Computed values

formula; space group; functional; result
TlAlPAs; #25; PET-OMat-S (machine-learned potential); lowest optical phonon at the zone centre (negative if imaginary) 58.57 cm⁻¹
In4GaP4As; #44; MACE-MPA-0 (machine-learned potential); elastic Debye temperature 277.5 K